Computed values

We ran r2SCAN-D4//PBE0-D3(BJ) on the gas-phase reaction HfCl3(OtBu) → HfCl3(OH) + Me2C=CH2 (remark: not checked against measurements) and found that its ΔH_298K for the reaction is 84.3 kJ mol⁻¹.

When the reaction O-H* + ZnEt2 → O-ZnEt* + C2H6 (ZnEt2 = diethylzinc) on a-Al2O3 (7.2 OH/nm²) (cell footprint 1.11 nm²) is calculated with r2SCAN+rVV10 (remark: one patch of a glass that a learned potential made; the slab has a lower form), the final-state (FS) bond length of the new Zn–O bond is 1.96 Å.

We ran RPBE on (10-15)[1-210] STGB in hcp Os (remark: the same calculation in r2SCAN missed its lab check) and found that its GBE (grain boundary energy) is 2.086 J m⁻².

When gaseous Si(vinyl)F3 (name: trifluoro(vinyl)silane) is calculated with ωB97M-V//ωB97X-D3(BJ) (remark: not checked against measurements; the ion is at best metastable), the vertical detachment energy of the anion is 0.34 eV.